Calculated properties

According to r2SCAN+rVV10, perovskite-type BaTiO3 in which tin replaces 7 of the titanium atoms in 8 formula units (single quasirandom configuration, fully relaxed at zero pressure) (remark: not checked against measurements) has an energy with respect to 0.125 BaTiO3 + 0.875 BaSnO3 in their perovskite phases of -0.4 meV per formula unit.